Compound; Case; Functional; Remark; Result
Al(N,N'-dimethylacetamidinate)(CH3)2 on Al-terminated RuAl(100); Me-amd: N,N'-dimethylacetamidinate; r2SCAN+rVV10//rev-vdW-DF2; the same calculation in rev-vdW-DF2 missed its lab check on binding energies; "ΔG of adsorption at 200 °C and a pressure of 10 Pa, harmonic adsorbate model -0.12 eV; ΔG of adsorption at 300 °C and a pressure of 10 Pa, harmonic adsorbate model 0.25 eV"
Al(N(CH3)2)F2 adsorbed on Al-terminated NiAl(100); -; optB88-vdW//rev-vdW-DF2; the same calculation in rev-vdW-DF2 missed its lab check on binding energies; "ΔG of adsorption at 200 °C and a pressure of 10 Pa, harmonic adsorbate model -1.76 eV; ΔG of adsorption at 300 °C and a pressure of 10 Pa, harmonic adsorbate model -1.47 eV; ΔG of adsorption at 400 °C and a pressure of 10 Pa, harmonic adsorbate model -1.19 eV"
PF3 on Rh(100); -; r2SCAN+rVV10//rev-vdW-DF2; the same calculation in rev-vdW-DF2 missed its lab check on binding energies; "ΔG of adsorption at 200 °C and a pressure of 10 Pa, harmonic adsorbate model -1.04 eV; ΔG of adsorption at 300 °C and a pressure of 10 Pa, harmonic adsorbate model -0.80 eV; ΔG of adsorption at 400 °C and a pressure of 10 Pa, harmonic adsorbate model -0.55 eV"
CH3CHCHC(CH3)O adsorbed on Al-terminated Ni2Al3(10-11); -; r2SCAN+rVV10//rev-vdW-DF2; the same calculation in rev-vdW-DF2 missed its lab check on binding energies; "ΔG of adsorption at 200 °C and a pressure of 10 Pa, harmonic adsorbate model -1.95 eV; ΔG of adsorption at 300 °C and a pressure of 10 Pa, harmonic adsorbate model -1.65 eV; ΔG of adsorption at 400 °C and a pressure of 10 Pa, harmonic adsorbate model -1.35 eV"
CH2NH on the (001) face of Al/Cu-terminated η2-CuAl in the b < c < a setting; -; RPBE//rev-vdW-DF2; the same calculation in rev-vdW-DF2 missed its lab check on binding energies; "ΔG of adsorption at 200 °C and a pressure of 10 Pa, harmonic adsorbate model -0.15 eV; ΔG of adsorption at 300 °C and a pressure of 10 Pa, harmonic adsorbate model 0.13 eV; ΔG of adsorption at 400 °C and a pressure of 10 Pa, harmonic adsorbate model 0.40 eV"
Al(C2H5)F2 on the Al-terminated (110) surface of D0₂₃ ZrAl3; -; rev-vdW-DF2; this method missed its lab check on binding energies; "ΔG of adsorption at 200 °C and a pressure of 10 Pa, harmonic adsorbate model -0.70 eV; ΔG of adsorption at 300 °C and a pressure of 10 Pa, harmonic adsorbate model -0.42 eV; ΔG of adsorption at 400 °C and a pressure of 10 Pa, harmonic adsorbate model -0.14 eV"
atomic Br adsorbed on Sc/Si-terminated ScSi(010) (axes c < a < b); -; RPBE//rev-vdW-DF2; the same calculation in rev-vdW-DF2 missed its lab check on binding energies; "ΔG of adsorption at 200 °C and a pressure of 10 Pa, harmonic adsorbate model -3.01 eV; ΔG of adsorption at 300 °C and a pressure of 10 Pa, harmonic adsorbate model -2.81 eV; ΔG of adsorption at 400 °C and a pressure of 10 Pa, harmonic adsorbate model -2.61 eV"